1L-ZrSeS/1L-PtS2 by r2SCAN+rVV10 → E_b 14.2 meV/Å^2, interface spacing 3.31 Å, interfacial dipole step ΔV 0.0141 eV
1L-HfS2/1L-MgAl2S4 by r2SCAN+rVV10 → E_b 13.0 meV/Å^2, interface spacing 3.38 Å, interfacial dipole step ΔV 0.0869 eV
1L-InSe/1L-HfNI by r2SCAN+rVV10 → E_b 13.3 meV/Å^2, interface spacing 3.65 Å, interfacial dipole step ΔV 0.0996 eV
1L-MgBr2/1L-PtSeS by r2SCAN+rVV10 → E_b 11.1 meV/Å^2, interface spacing 3.52 Å, interfacial dipole step ΔV -0.114 eV
CdCl2 on MoTe2 by r2SCAN+rVV10 → E_b 12.0 meV/Å^2, interface spacing 3.64 Å, interfacial dipole step ΔV -0.0501 eV
LaOBr on MoTe2 by r2SCAN+rVV10 → E_b 12.6 meV/Å^2, interface spacing 3.71 Å, interfacial dipole step ΔV -0.0788 eV
Bi2Te2Se on GaSe by r2SCAN+rVV10 → E_b 12.6 meV/Å^2, interface spacing 3.75 Å, interfacial dipole step ΔV 0.0386 eV
1L-InOCl/1L-PtTe2 by r2SCAN+rVV10 → E_b 10.6 meV/Å^2, interface spacing 3.54 Å, interfacial dipole step ΔV 0.0896 eV
1L-CaFI/1L-CdI2 by r2SCAN+rVV10 → E_b 9.08 meV/Å^2, interface spacing 3.88 Å, interfacial dipole step ΔV -0.00903 eV
LaOCl on WTe2 by r2SCAN+rVV10 → E_b 13.0 meV/Å^2, interface spacing 3.58 Å, interfacial dipole step ΔV -0.0753 eV
1L-SnSb2Te4/1L-TiNBr by r2SCAN+rVV10 (remark: unreliable, as it has next to no gap) → E_b 13.0 meV/Å^2, interface spacing 3.56 Å, interfacial dipole step ΔV -0.664 eV
1L-WS2/1L-BiOI by r2SCAN+rVV10 → E_b 14.2 meV/Å^2, interface spacing 3.59 Å, interfacial dipole step ΔV 0.0519 eV
1L-CH/1L-GeSe by r2SCAN+rVV10 → E_b 16.0 meV/Å^2, interface spacing 2.70 Å, interfacial dipole step ΔV -0.190 eV
MgBr2 on PtO2 by r2SCAN+rVV10 → E_b 12.9 meV/Å^2, interface spacing 3.07 Å, interfacial dipole step ΔV -0.0990 eV
1L-ZrS2/1L-phosphorene by r2SCAN+rVV10 (remark: unreliable, as it has next to no gap) → E_b 16.4 meV/Å^2, interface spacing 3.39 Å, interfacial dipole step ΔV 0.121 eV
1L-HfSe2/1L-W0.25Mo0.75Te2 by r2SCAN+rVV10 → E_b 15.5 meV/Å^2, interface spacing 3.66 Å, interfacial dipole step ΔV 0.124 eV
1L-LaOBr/1L-WS2 by r2SCAN+rVV10 → E_b 13.2 meV/Å^2, interface spacing 3.41 Å, interfacial dipole step ΔV -0.0779 eV
PtO2 on InSe by r2SCAN+rVV10 → E_b 14.0 meV/Å^2, interface spacing 3.01 Å, interfacial dipole step ΔV 0.138 eV
1L-BiOCl/1L-ZrNBr by r2SCAN+rVV10 → E_b 12.3 meV/Å^2, interface spacing 3.36 Å, interfacial dipole step ΔV -0.0162 eV
1L-BiClTe/1L-MgAl2Se4 by r2SCAN+rVV10 → E_b 11.0 meV/Å^2, interface spacing 3.68 Å, interfacial dipole step ΔV 0.0714 eV
1L-ZrNCl/1L-MoSi2N4 by r2SCAN+rVV10 → E_b 16.6 meV/Å^2, interface spacing 3.27 Å, interfacial dipole step ΔV 0.00852 eV
1L-W0.25Mo0.75Te2/1L-WTeS by r2SCAN+rVV10 → E_b 17.7 meV/Å^2, interface spacing 3.60 Å, interfacial dipole step ΔV -0.129 eV
1L-PbFI/1L-PtSe2 by r2SCAN+rVV10 → E_b 11.5 meV/Å^2, interface spacing 3.64 Å, interfacial dipole step ΔV -0.176 eV
1L-WS2/1L-HfS2 by r2SCAN+rVV10 → E_b 15.8 meV/Å^2, interface spacing 3.38 Å, interfacial dipole step ΔV -0.0279 eV